Ga4P2SbAs (space group Pm, #6), 2/2 superlattice by PBEsol => mean As–neighbor distance (4 nearest neighbors) 2.449 Å, mean Sb–neighbor distance (4 nearest neighbors) 2.575 Å
ordered GaSb0.5As0.5 (space group Pmm2, #25), 3/3 superlattice by PBE => mean As–neighbor distance (4 nearest neighbors) 2.534 Å